{"formula": "As₂C₂F₁₂N₂Te₄", "sg": "P2₁/c", "case": "under an applied pressure of 0.5 GPa", "xc": "MS0", "remark": "doubtful", "harmonic mean of the directional hole effective masses [m0]": 4.582}
{"formula": "Lu3AlO6", "sg": "Cmc21", "case": "+1.2% biaxial strain in the (100) plane", "xc": "r²SCAN", "remark": "doubtful", "harmonic mean of the directional hole effective masses [m0]": 1.963}